Within EAM (force field), NiPt5Fe4 (space group P4/mmm, tetragonal) (at 3 GPa) is found to have a mean atomic volume of 13 Å³ per atom.